* Zr2Si on Si(111), with segregated P: r2SCAN with HSE06 band edges (remark: this method failed its lab check) barrier height ΦBn 0.25 eV, barrier height ΦBp 0.87 eV
* vertical GaSe/BiITe heterostructure of monolayers: r2SCAN+rVV10 interlayer binding energy 11.60 meV/Å², vdW gap width 3.652 Å, interface dipole Δ -0.018 eV
* Se incorporated on As or P sites at the In0.5Al0.5As/InP(001) heterojunction interface, sheet concentration of 1.43×10¹⁴ atoms/cm²: DFT-HSE06 E_rel (P site, InP interior, main interface site = 0) 0.00 eV, total energy with the impurity replacing P in the fourth atomic layer of InP minus that with it at the main interface site 0.00 eV, relative energy (P site in the 2nd atomic layer of InP vs. main interface site) 0.00 eV, E_rel (As site, In0.5Al0.5As interior, main interface site = 0) 0.09 eV
* interface of AlP with AlAs1−xPx (x = 0.625) (substrate: AlAs0.375P0.625(001)): HSE06 with spin–orbit coupling band offset CBM(AlAs0.375P0.625) − CBM(AlP) 0.166 eV, band offset VBM(AlP) − VBM(AlAs0.375P0.625) -0.192 eV, calculated Eg(AlP) 2.103 eV, calculated Eg(AlAs0.375P0.625) 2.078 eV